DFT results

With r2SCAN+rVV10, we obtain for the band of the antisymmetric Mo-O stretch of O bonded to Mo (mixed with the bend of NH bonded to three Al; one mode per cell) at the reacting site after the step O-H* + MoO2Cl2 → O-MoO2Cl* + HCl on OH/H-terminated AlN(10-10) (one OH on each surface Al, one H on each surface N) (simulation cell of 0.9 nm²) (remark: the product may have lower forms) a mean length of the stretching bonds of 1.700 Å, a Cartesian force constant between the bond's two atoms (along the bond) of 45.8 eV/Å² and a share of the named motion in the band of 56 %.